{"compound": "ferroelectric orthorhombic hafnium oxide", "system": "Zr–O complex (Zr_Hf–O_i), charge -1, spin 1/2, about C1 symmetry, nucleus: Hf with 7 O at 2.05 to 2.22 Å, 2.07 Å from the atom with the most spin", "method": "HSE06", "remark": "this charge is never the stable one; the electron may be partly the host's own; the isotropic part lacks core polarization", "smallest-magnitude principal value of the ¹⁷⁷Hf hyperfine tensor [MHz]": -11.6, "¹⁷⁷Hf A-tensor eigenvalue of intermediate magnitude [MHz]": -11.7, "largest-magnitude principal value of the ¹⁷⁷Hf hyperfine tensor [MHz]": -13.0}